Computed values

[MACE-MPA-0 (machine-learned potential)] Al2Sc3Ga2N7 (space group I4mm) (remark: without LO-TO splitting): top optical phonon = 717 cm⁻¹
[MACE-MPA-0 (machine-learned potential)] Na2Ge2Se5 (space group P21/c) (remark: without LO-TO splitting): top optical phonon = 295 cm⁻¹
[SevenNet-l3i5 (machine-learned potential)] InAl2Ga2N3As2 (space group Cm) (remark: without LO-TO splitting): top optical phonon = 561 cm⁻¹
[rev-vdW-DF2] CoAsO4 (space group P2/m) (remark: without LO-TO splitting): top optical phonon = 650 cm⁻¹
[MACE-MPA-0 (machine-learned potential)] Sc5Pt4Li (space group P4/mmm) (remark: without LO-TO splitting): top optical phonon = 325 cm⁻¹
[PBE0+SOC] Li2SiWO6 (space group R3) (remark: without LO-TO splitting): top optical phonon = 872 cm⁻¹
[MACE-MPA-0 (machine-learned potential)] ZrRu5Si4 (space group P4/mmm) (remark: without LO-TO splitting): top optical phonon = 409 cm⁻¹
[GGA-PBEsol] V5RuSi2 (space group P-4m2) (remark: without LO-TO splitting): top optical phonon = 389 cm⁻¹
[r2SCAN+D3(BJ)] Kr (space group P63/mmc), +2% uniaxial strain along [1-100], other dimensions held (remark: without LO-TO splitting): top optical phonon = 48 cm⁻¹
[PET-OMat-S (machine-learned potential)] BaEr2PdO5 (space group Immm) (remark: without LO-TO splitting): top optical phonon = 826 cm⁻¹
[r²SCAN] La2YBiO4Te2 (space group Amm2) (remark: without LO-TO splitting): top optical phonon = 526 cm⁻¹
[GGA-PBEsol] Y2PtPd3 (space group R-3m) (remark: without LO-TO splitting): top optical phonon = 272 cm⁻¹
[SevenNet-l3i5 (machine-learned potential)] Al6P2AsSb3 (space group P3m1) (remark: without LO-TO splitting): top optical phonon = 398 cm⁻¹
[MACE-MPA-0 (machine-learned potential)] C15 ZrMo2 (space group Fd-3m) (remark: without LO-TO splitting): top optical phonon = 209 cm⁻¹
[rVV10] C18H10Se2 (space group P21/c) (remark: without LO-TO splitting): top optical phonon = 3119 cm⁻¹
[HSE06+D3(BJ)] C20H14N2S6 (space group P21/c), at 1.5 GPa (remark: without LO-TO splitting): top optical phonon = 3235 cm⁻¹
[PET-OMAD-S+D3(BJ) (machine-learned potential)] Hg2Be4SeTe5 (space group P3m1) (remark: without LO-TO splitting): top optical phonon = 537 cm⁻¹
[MACE-MPA-0 (machine-learned potential)] Ir2NiAg3 (space group C2/m) (remark: without LO-TO splitting): top optical phonon = 203 cm⁻¹
[rev-vdW-DF2] ordered GaTe0.5Se0.5 (space group P63mc), +0.8% biaxial strain in the (0001) plane (remark: without LO-TO splitting): top optical phonon = 280 cm⁻¹
[SevenNet-0 (machine-learned potential)] HoLa2O4Cl (space group P4/mmm) (remark: without LO-TO splitting): top optical phonon = 522 cm⁻¹
[r²SCAN] HfTaCoSi2 (space group I-4m2) (remark: doubtful; without LO-TO splitting): top optical phonon = 549 cm⁻¹
[PET-OMat-S (machine-learned potential)] Y2CrTeO8 (space group Cmmm) (remark: without LO-TO splitting): top optical phonon = 726 cm⁻¹
[HSE06+D3(BJ)] C4H6I2N2Zn (space group Cmcm), at 4 GPa (remark: without LO-TO splitting): top optical phonon = 3258 cm⁻¹
[GGA-PBEsol] Ba5Cd (space group C2/m) (remark: without LO-TO splitting): top optical phonon = 92 cm⁻¹
[GGA-PBEsol] YPo (space group Fm-3m) (remark: without LO-TO splitting): top optical phonon = 153 cm⁻¹
[GGA-PBEsol] AlB2-type NbB2 (space group P6/mmm) (remark: without LO-TO splitting): top optical phonon = 808 cm⁻¹
[AM05] Ta2Cd (space group I4/mmm) (remark: without LO-TO splitting): top optical phonon = 173 cm⁻¹
[GGA-PBEsol] Zr2CoPtCu2In2 (space group P-4m2) (remark: without LO-TO splitting): top optical phonon = 216 cm⁻¹
[PET-OMat-S (machine-learned potential)] BaSrCd4O6 (space group C2/m) (remark: without LO-TO splitting): top optical phonon = 436 cm⁻¹
[r²SCAN] kesterite Ag2ZnSiS4 (remark: without LO-TO splitting): top optical phonon = 494 cm⁻¹
[HSE] AuPd2AgSn2 (space group P3m1) (remark: without LO-TO splitting): top optical phonon = 154 cm⁻¹
[GGA-PBEsol] TiSi3C4 (space group Amm2) (remark: without LO-TO splitting): top optical phonon = 804 cm⁻¹